a (211)-oriented IrSr2 surface (Fm-3m, no. 225) was studied in r²SCAN, where its work function equals 2.5 eV.

The (110) surface of Ti2VTc (Fm-3m) was studied in r²SCAN, where its work function equals 4.5 eV.

Within r²SCAN+rVV10, a (01-18)-oriented Y4N3S surface (R-3m, no. 166) is found to have a work function of 1.9 eV.

a (110)-oriented Sn2SbO6 surface (P4_2/mnm, no. 136) was studied in r²SCAN, where its work function equals 5.0 eV.